Calculated properties

r²SCAN+rVV10 gives Sr11InP9 [Iba2] an elastic constant (C11) of 95.0 GPa, an elastic constant (C12) of 25.2 GPa, an elastic constant (C13) of 24.9 GPa, an elastic constant (C22) of 67.0 GPa, an elastic constant (C23) of 27.1 GPa and an elastic constant (C33) of 87.2 GPa.
r²SCAN+rVV10 predicts that orthorhombic Cs2ZnSe2 [No. 72] has an electron mass (along c) of 0.24 m_e, an electron mass (along a) of 0.28 m_e and an electron mass (along b) of 0.28 m_e.
r²SCAN+rVV10 predicts that orthorhombic TaNiSe3 [No. 40] has a mean Bader basin volume (Ni) of 12.8 Å³, a mean Bader basin volume (Ta) of 13.2 Å³ and a mean Bader basin volume (Se) of 27.4 Å³.
r2SCAN meta-GGA gives tetragonal PrTiGe [No. 129] a plasma frequency of 1.62 eV, a rms Fermi velocity of 2.17 ×10⁵ m/s, a resistivity times mean free path of 44.4 ×10⁻¹⁶ Ω m², a lowest plasma frequency of 1.59 eV, a highest plasma frequency of 1.67 eV and a resistivity times mean free path along best axis of 39.5 ×10⁻¹⁶ Ω m².
r2SCAN meta-GGA predicts that tetragonal TiNbCu2Si4 [No. 99] has a field gradient Vzz (Ti) of -0.67 ×10²¹ V/m², a field gradient's asymmetry (Ti) of 0.00, a quadrupole coupling size (Ti) of 4.01 MHz, a highest NQR line (Ti) of 0.860 MHz, a field gradient Vzz (Nb) of -2.12 ×10²¹ V/m² and a field gradient's asymmetry (Nb) of 0.00.
HSE06 hybrid DFT gives C21H18O7 [P1] a calculated band gap of 2.50 eV.
HSE06 hybrid DFT gives triclinic RbPtF6 [No. 2] a sizes of the largest moments within atomic spheres (Pt) of 0.44 μB and a sizes of the largest moments within atomic spheres (F) of 0.10 μB.
r²SCAN+rVV10 predicts that orthorhombic FeAt2 [No. 72] has a mean Bader charge (Fe) of 0.73 e and a mean Bader charge (At) of -0.37 e.
r2SCAN meta-GGA gives Cu7Ga [Fm-3m] a field gradient Vzz (Ga) of 0.00 ×10²¹ V/m².
r2SCAN meta-GGA gives Hf4MnIn [C2/c] a mean Bader charge (Hf) of 0.83 e, a mean Bader charge (Mn) of -1.80 e and a mean Bader charge (In) of -1.50 e.
r2SCAN meta-GGA predicts that Ca2AgAtO6 [R3] has a colour CIELAB (L*) of 44, a colour CIELAB (a*) of -7, a colour CIELAB (b*) of 5 and a colour CIELAB (C*) of 9.
r2SCAN meta-GGA gives rhombohedral TlCrS2 [No. 160] a mean spins with what they induce (Cr) of 3 μB.
r2SCAN meta-GGA gives rhombohedral Y2Ru3Pd [No. 166] a states at the Fermi level of 0.48 per eV per atom.
r2SCAN meta-GGA predicts that hexagonal Y2Co2Te [No. 194] has a unscreened plasma energy of free electrons of 2.22 eV, a least unscreened plasma energy over polarisations of 0.36 eV, a lowest plasmon of 14.55 eV, a sunlight absorbed by an opaque piece of 56 %, a daylight through a 10 nm film of 31 % and a width of hyperbolic range of 0.28 eV.
r²SCAN+rVV10 predicts that monoclinic RbKGeSeS2 [No. 12] has an electron mass (along b) of 0.77 m_e, an electron mass (at 15° from the normal to the ab plane) of 0.81 m_e and an electron mass (at 15° from a) of 2.0 m_e.
r2SCAN meta-GGA gives tetragonal Hf2Co2Ir2ZnIn [No. 115] a bulk modulus of 183 GPa.
r²SCAN+SOC gives orthorhombic Y2W3O12 [Pbcn] a valence spin splitting of 0.00 meV, a valence spin splitting coefficient α of 0.00 eV Å, a conduction spin splitting of 0.00 meV and a conduction spin splitting coefficient α of 0.00 eV Å.
r2SCAN meta-GGA predicts that CaYZnAl [P4mm] has a permittivity at 633 nm (ε1) of 2.5 and a permittivity at 633 nm (ε2) of 20.
r2SCAN meta-GGA gives orthorhombic Ti4TaB6 [No. 65] a nearest neighbours (B–B) of 1.79 Å, a nearest neighbours (Ti–B) of 2.33 Å and a nearest neighbours (Ta–B) of 2.42 Å.
r²SCAN+U+rVV10 gives monoclinic MnGe2Br6 [No. 12] an electron mass within layers of 0.36 m_e, an electron density of states mass of 0.63 m_e, an effective density of conduction states at 300 K of 1.2e+19 per cm³, a distance to the next conduction band of its spin of 0.04 eV, a hole mass of 1.3 m_e and a hole mass within layers of 1.2 m_e.
r2SCAN meta-GGA gives orthorhombic ScNiGe [No. 62] an electrons per atom (filled shells, Ge 4p) of 3.4 and a band centre from the Fermi level (filled shells, Ge 4p) of -3.23 eV.
r2SCAN meta-GGA predicts that Na2BaInF8 [P2/m] has an electron density of states mass of 13 m_e, an effective density of conduction states at 300 K of 1.1e+21 per cm³, a hole mass of 16 m_e, a hole density of states mass of 10 m_e, an effective density of valence states at 300 K of 8e+20 per cm³ and a distance to the next valence band of its spin of 0.00 eV.
r2SCAN meta-GGA predicts that BaCoSn3 [I4mm] has a resistivity times mean free path along worst axis of 43.4 ×10⁻¹⁶ Ω m².
r2SCAN meta-GGA gives orthorhombic ScZr2Au [No. 71] a volume of 21.0 Å³ per atom.
r2SCAN meta-GGA gives SrScIn [P4/nmm] a permittivity at 633 nm (ε1) of 2.5 and a permittivity at 633 nm (ε2) of 16.
r2SCAN meta-GGA predicts that cubic YScAgIn [No. 216] has an electrons per atom (filled shells, In 5s) of 1.2, a band centre from the Fermi level (filled shells, In 5s) of -5.95 eV, an electrons per atom (filled shells, In 5p) of 2.9 and a band centre from the Fermi level (filled shells, In 5p) of -1.98 eV.
r²SCAN+rVV10 gives 6H-CdI2 [P3m1] a distance to the next valence band of 0.00 eV.
r2SCAN meta-GGA predicts that tetragonal KSrNpO4 [No. 107] has a volume of 17.3 Å³ per atom.
HSE06 hybrid DFT predicts that tetragonal Sr2Cu4AuAs3 [No. 115] has a calculated band gap of 0.00 eV.
r2SCAN meta-GGA predicts that La3Zn2In [P4/mmm] has a quadrupole coupling size (In) of 164 MHz and a highest NQR line (In) of 27.3 MHz.
r²SCAN+SOC predicts that trigonal Mn2Os(CN)6 [No. 162] has a magnetic anisotropy constant of 0.16 MJ/m³ and a magnetic anisotropy energy of 0.11 meV per magnetic atom.
r2SCAN meta-GGA predicts that monoclinic Ca3ThZr2N6 [No. 12] has a formation energy of -1.68 eV per atom.